At the PBEsol level, Si: silicon with 2 Pt and 2 H added, in charge state −2, structure 8eb3fe shows an energy from the start of 0.38 eV.